Computed values

Within ωB97M-V/SMD//B3LYP-D4, the transition state in the aqueous cleavage of the Si-O bond of Si(CH3)2(OH)-OH (a cluster model of a low-k organosilicate) by HF with H3O⁺ (3 further explicit waters, etchant at 1 mol/L, its parts already together, direct path with no adduct; at this point: Si-F forms, Si-O breaks and 3 H transfers) is found to have a Wiberg index of the scissile Si–O bond to the leaving group of 0.49, a q_IAO(central Si) of 1.70 e, an intrinsic atomic orbital (IAO) charge of the departing oxygen of -0.71 e and a Wiberg index of the developing Si···F bond of 0.17.

the first transition state in the aqueous cleavage of the Si-O bond of Si(OH)3-OZr(OH)3 (a cluster model of a silicate of Zr) by HF with H3O⁺ (3 further explicit waters, etchant at 1 mol/L, its parts already together, associative path; at this point: Si-F forms) was studied in ωB97M-V/SMD//B3LYP-D4, where its Wiberg index of the scissile Si–O bond to the leaving group equals 0.72, its q_IAO(central Si) equals 1.90 e, its intrinsic atomic orbital (IAO) charge of the departing oxygen equals -0.88 e and its Wiberg index of the developing Si···F bond equals 0.23.

the second transition state in the aqueous cleavage of the Si-O bond of SiH3-OSiH3 (a cluster model of hydrogen silsesquioxane) by HF2⁻ (3 further explicit waters, etchant at 1 mol/L, associative path; at this point: Si-O breaks and 2 H transfers) was studied in ωB97M-V/SMD//B3LYP-D4, where its Wiberg index of the scissile Si–O bond to the leaving group equals 0.30, its q_IAO(central Si) equals 1.05 e and its intrinsic atomic orbital (IAO) charge of the departing oxygen equals -0.93 e.

Within ωB97M-V/SMD//B3LYP-D4, the third transition state in the aqueous cleavage of the Si-O bond of Si(OH)2-O in the ring Si(OH)2O(SiH2O) (a cluster model of strained SiO2) by OH⁻ (3 further explicit waters, etchant at 1 mol/L, associative path; at this point: 2 H transfers) is found to have a Wiberg index of the scissile Si–O bond to the leaving group of 0.51, a q_IAO(central Si) of 1.85 e and an intrinsic atomic orbital (IAO) charge of the departing oxygen of -1.08 e.

the first TS on the Si–O cleavage pathway for attack of HF together with H3O⁺ on the SiO2 model cluster Si(OSiH3)3-OSiH3 in water (3 further explicit waters, etchant at 1 mol/L, its parts already together, associative path; at this point: Si-F forms and 2 H transfers) was studied in ωB97M-V/SMD//B3LYP-D4, where its Wiberg index of the scissile Si–O bond to the leaving group equals 0.57, its q_IAO(central Si) equals 1.89 e, its intrinsic atomic orbital (IAO) charge of the departing oxygen equals -0.98 e and its Wiberg index of the developing Si···F bond equals 0.23.

Within ωB97M-V/SMD//B3LYP-D4, the first transition state in the aqueous cleavage of the Si-O bond of Si(OH)3-OTi(OH)3 (a cluster model of a silicate of Ti) by HF (3 further explicit waters, etchant at 1 mol/L, associative path; at this point: Si-F forms) is found to have a Wiberg index of the scissile Si–O bond to the leaving group of 0.69, a q_IAO(central Si) of 1.90 e, an intrinsic atomic orbital (IAO) charge of the departing oxygen of -0.86 e and a Wiberg index of the developing Si···F bond of 0.25.

Within ωB97M-V/SMD//B3LYP-D4, the first transition state for Si–O bond cleavage in Si(OH)F2-OSiH3 (SiO2 cluster model) by H3PO4 in water (3 further explicit waters, etchant at 1 mol/L, associative path; at this point: Si-O forms) is found to have a Wiberg index of the scissile Si–O bond to the leaving group of 0.72, a q_IAO(central Si) of 2.00 e, an intrinsic atomic orbital (IAO) charge of the departing oxygen of -1.02 e and a Wiberg index of the developing Si···O bond of 0.24.

Within ωB97M-V/SMD//B3LYP-D4, the transition state in the aqueous cleavage of the Si-O bond of Si(CH3)3-OSi(OH)3 (a cluster model of a silylated oxide or low-k film) by water (helped by H2SO4) (3 further explicit waters, etchant at 1 mol/L, its parts already together, direct path with no adduct; at this point: Si-O forms, Si-O breaks and H transfer) is found to have a Wiberg index of the scissile Si–O bond to the leaving group of 0.43, a q_IAO(central Si) of 1.52 e, an intrinsic atomic orbital (IAO) charge of the departing oxygen of -0.84 e and a Wiberg index of the developing Si···O bond of 0.18.